Computed values

With r²SCAN+rVV10, we obtain for Rb₃Fe₂S₄ (#62) (evaluated at temperature T = 300 K) a phonon thermal conductivity of 0.86 W/m-K, an isotopically pure lattice thermal conductivity of 0.87 W/m-K, a lattice thermal conductivity at a grain size of 100 nm of 0.69 W/m-K, a lattice thermal diffusivity of 0.59 mm²/s, a heat capacity at constant volume (C_v) of 1.45 MJ/(m³ K) and a heat-capacity-weighted anharmonic phonon linewidth as a percentage of frequency of 3.2.

With r2SCAN meta-GGA, we obtain for silver copper selenide (#63) a mean Ag on-site force constant of 59 N/m, a mean Cu on-site force constant of 64 N/m and a mean Se on-site force constant of 131 N/m.

Calculations on BaTiGeO5 (C2/c) with r2SCAN meta-GGA (remark: has imaginary modes; without LO-TO splitting) yield a maximum zone-center phonon frequency (no LO-TO splitting) of 841 cm⁻¹.

With r²SCAN+SOC, we obtain for p-type transport in PbNb₃S₆ (#193) (remark: The undoped crystal's own electrons and holes change the coefficient by 10 μV/K or more up to 10²¹ per cm³ at 300 K, up to 10²¹ at 600 K and up to 10²¹ at 900 K, and the second set's often at heavier doping and lower temperature too. Those values hang on the overlap, and on giving electrons and holes the same relaxation time. r2SCAN can close a real gap. HSE06 gives these bands no gap) a thermoelectric power at 600 K and a carrier density of 1e+18 cm⁻³ of 29 μV/K, a thermoelectric power at 600 K and a carrier density of 1e+19 cm⁻³ of 29 μV/K, a thermoelectric power at 600 K and a carrier density of 1e+20 cm⁻³ of 28 μV/K and a thermoelectric power at 600 K and a carrier density of 1e+21 cm⁻³ of 22 μV/K.

Calculations on mobile electrons in Li₃(TeO₃)(OH) (#11) with HSE06+SOC yield a peak relaxation-time-normalized power factor at 300 K of 12 ×10¹⁰ W/(m K² s), a peak relaxation-time-normalized power factor at 600 K of 24 ×10¹⁰ W/(m K² s) and a peak relaxation-time-normalized power factor at 900 K of 35 ×10¹⁰ W/(m K² s).

With HSE06+SOC, we obtain for p-type transport in trigonal elemental selenium (#152) a thermoelectric power at 900 K and a carrier density of 1e+18 cm⁻³ of 720 μV/K, a thermoelectric power at 900 K and a carrier density of 1e+19 cm⁻³ of 522 μV/K, a thermoelectric power at 900 K and a carrier density of 1e+20 cm⁻³ of 323 μV/K and a thermoelectric power at 900 K and a carrier density of 1e+21 cm⁻³ of 129 μV/K.

Calculations on BaP₁₀ (#36) (evaluated at temperature T = 300 K) with r2SCAN meta-GGA yield a lattice thermal conductivity along the a axis within a single 100 nm grain of 4.2 W/m-K, a lattice thermal conductivity along the b axis within a single 100 nm grain of 0.56 W/m-K and a lattice thermal conductivity κ_L of an individual 100 nm crystallite along the c axis of 1.4 W/m-K.

With r2SCAN meta-GGA, we obtain for double perovskite Ba₂YIrO₆ an average frequency weighted by the Ba partial VDOS of 93 cm⁻¹, an average frequency weighted by the Y partial VDOS of 204 cm⁻¹, an average frequency weighted by the Ir partial VDOS of 204 cm⁻¹ and an average frequency weighted by the O partial VDOS of 374 cm⁻¹.

With HSE06+SOC, we obtain for p-type transport in calcium triphosphide (#2) a peak relaxation-time-normalized power factor at 300 K of 5.4 ×10¹⁰ W/(m K² s), a peak relaxation-time-normalized power factor at 600 K of 18 ×10¹⁰ W/(m K² s) and a peak relaxation-time-normalized power factor at 900 K of 31 ×10¹⁰ W/(m K² s).

Calculations on LiPbP3O9 (P-1) with r2SCAN meta-GGA yield an ω_max of 1329 cm⁻¹, a maximum longitudinal phonon frequency at the Gamma point of 1329 cm⁻¹, a first moment of the normalized phonon density of states of 495 cm⁻¹, a Debye temperature from the mean lattice vibrational frequency of 950 K, a max. phononic bandgap width of 97 cm⁻¹ and a zero-point energy of 92.0 meV/atom.

Calculations on Pt₂Al (#62) (evaluated at temperature T = 300 K) with r2SCAN meta-GGA yield a 50% quantile of the κ_L-weighted phonon frequency distribution of 50 cm⁻¹ and a 90% quantile of the κ_L-weighted phonon frequency distribution of 122 cm⁻¹.

With r2SCAN meta-GGA, we obtain for BaSrPdF₆ (#41) (evaluated at temperature T = 300 K) a Λ_median of heat-carrying phonons of 15 nm, a median velocity of the phonons responsible for heat conduction of 2.0 km/s and a median heat-carrier lifetime of 6.7 ps.

With r2SCAN meta-GGA, we obtain for Ti₄GaN₂ (#63) a (1/ρ)(dρ/dT) at 300 K of 0.43 % per K, an electrical resistivity at 77 K of 2.9 μΩ cm, a 8 nm wire resistivity at 300 K along the best of three axes of 26 μΩ cm, a current-weighted MFP at 300 K of 5.4 nm, a transport relaxation time τ_tr (Drude model, 300 K) of 15 fs and an electronic heat conductivity λ_e at 300 K by the Wiedemann–Franz–Lorenz law of 21 W/m-K.

With r²SCAN+SOC, we obtain for Hg₂CdTe₃ (#9) (remark: The undoped crystal's own electrons and holes change the coefficient by 10 μV/K or more up to 10¹⁹ per cm³ at 300 K, up to 10¹⁹ at 600 K and up to 10²⁰ at 900 K, and the second set's often at heavier doping and lower temperature too. Those values, of which some even have their sign reversed, hang on the gap, and on giving electrons and holes the same relaxation time. r2SCAN can close a real gap. HSE06 gives these bands a gap of 0.18 eV) an intrinsic Seebeck coefficient along the direction of highest electrical conductivity at 300 K of -67 μV/K, an intrinsic Seebeck coefficient along the direction of highest electrical conductivity at 600 K of -63 μV/K, an intrinsic Seebeck coefficient along the direction of highest electrical conductivity at 900 K of -58 μV/K, a Seebeck coefficient S of the undoped material at 300 K along the axis of second-highest conductivity of -67 μV/K, a Seebeck coefficient S of the undoped material at 600 K along the axis of second-highest conductivity of -63 μV/K and a Seebeck coefficient S of the undoped material at 900 K along the axis of second-highest conductivity of -57 μV/K.

Calculations on Ca2Pt3O8 (R-3m) with r2SCAN meta-GGA yield an ω_max of 662 cm⁻¹, a maximum longitudinal phonon frequency at the Gamma point of 661 cm⁻¹, a first moment of the normalized phonon density of states of 383 cm⁻¹, a Debye temperature from the mean lattice vibrational frequency of 734 K, a max. phononic bandgap width of 9 cm⁻¹ and a zero-point energy of 71.2 meV/atom.

With r2SCAN meta-GGA, we obtain for LaYS3 (Pnma) (at 300 K) a median heat-carrier speed in the most thermally conductive direction of 2.3 km/s and a median relaxation time τ of the heat carriers in the direction of maximum thermal conductivity of 5.3 ps.